DFT results

Compound; System; Functional; Result
α-cristobalite SiO2(101) with 4.9 F per nm²; etch step (*O)3SiF + HF(g) + H2O(g) → (*O)2SiF2 + *OH + H2O(g) (HF breaking the Si-O back bond, with H2O as the proton's relay), 1.63 nm² cell; r2SCAN+rVV10; "r(Si–F) (newly formed bond, product) 1.58 Å; r(O–H) (newly formed bond, product) 0.96 Å"
β-Si₃N₄(0001) with surface densities of 6.0 NH₂/nm² and 6.0 NH/nm²; etch step (*N)2(*NH)Si(NH2) + HF(g) + HF(g) → (*N)2(*NH)SiF + HF(g) + NH3(g) (HF replacing NH2, with a second HF as the proton's relay), 1.50 nm² slab cell; r2SCAN+rVV10; length of the Si–F bond formed in the reaction, in the product geometry 1.61 Å
Si(111) with a full layer of H, one on each top Si atom; etch step (*Si)3SiH + F2(g) → (*Si)3SiF + HF(g) (F2 replacing H), 1.15 nm² slab cell; r2SCAN+rVV10; length of the Si–F bond formed in the reaction, in the product geometry 1.62 Å